First-principles data

Task: estimate the PET-MAD-S 1.6 (machine-learned potential) result for monoclinic Y<sub>2</sub>ScGaAlN<sub>5</sub> [Cm].
Answer: ΔH<sub>f</sub> -1.43 eV/atom

Q: What does SevenNet-l3i5 (machine-learned potential) give for cubic Sc<sub>8</sub>Cu<sub>3</sub>AgAl<sub>4</sub> [Pm-3m]?
A: The ΔH<sub>f</sub> is -0.36 eV/atom.

Q: What does GGA-PBE give for L12 TiZn<sub>3</sub> (remark: doubtful: it includes the strain energy of another functional's geometry)?
A: The ΔH<sub>f</sub> is -0.17 eV/atom.

Q: What does rev-vdW-DF2 give for PTaC2 [R3m] (remark: doubtful: it includes the strain energy of another functional's geometry)?
A: The ΔH<sub>f</sub> is 0.35 eV/atom.

Task: estimate the WC result for monoclinic LaY<sub>5</sub>Nb<sub>2</sub>O<sub>14</sub> [C2/m] (remark: doubtful: it includes the strain energy of another functional's geometry).
Answer: ΔH<sub>f</sub> -3.50 eV/atom

Q: What does LDA give for monoclinic ordered Sn<sub>0.5</sub>Ge<sub>0.5</sub>Sb<sub>2</sub>Te<sub>4</sub> [Cm]?
A: The ΔH<sub>f</sub> is -0.12 eV/atom.

Q: What does GGA-PBE give for defect chalcopyrite cadmium indium selenide?
A: The ΔH<sub>f</sub> is -0.58 eV/atom.

Q: What does GGA-PBEsol give for orthorhombic Mo<sub>2</sub>CoNi [Pmmm] (remark: doubtful: it includes the strain energy of another functional's geometry)?
A: The ΔH<sub>f</sub> is 0.00 eV/atom.